aqueous-phase association [ReO$_{3}$(OH)(H$_{2}$O)] + H$_{4}$SiO$_{4}$ ⇌ [ReO$_{3}$(H$_{3}$SiO$_{4}$)(H$_{2}$O)$_{2}$], ligand, in any protonation state: silicate by r2SCAN-D4/SMD//B3LYP-D4 with 12 explicit outer waters (remark: not checked against measurements, and ωB97M-V/SMD's mean absolute error on binding constants is 1.8 log units; a species may have a lower form) -> log10 of the equilibrium constant at 25 °C -1.8
the aqueous equilibrium [SiO2(C2H3O2)(OH)]²⁻ + C2H4O2 + H2O ⇌ [Si(C2H3O2)2(OH)4]²⁻, ligand, in any protonation state: acetate by ωB97M-V/SMD//B3LYP-D4 with 12 explicit outer waters plus a DLPNO-CCSD(T) correction found without them (remark: not checked against measurements, and ωB97M-V/SMD's mean absolute error on binding constants is 1.8 log units) -> log10 of the equilibrium constant at 25 °C -2.7